We ran crystal optics for second-harmonic generation (r²SCAN+rVV10's bands, shifted to HSE06's gap) on Lu₂Li₃Cl₉ (P1, No. 1) (wavelength: 1064) and found that its birefringence Δn at 1064 nm is 0.009 and its shortest phase-matched second-harmonic wavelength is 917 nm.